Calculated properties

NbIr4Al5 [P4/mmm]
functional: PBEsol
formation energy: -0.8 eV per atom

(1 0 0) AgLaSrSe₃ surface [P2₁/m, monoclinic], film thickness 7.6 Å
functional: r2SCAN
surface energy: 0.7 J/m²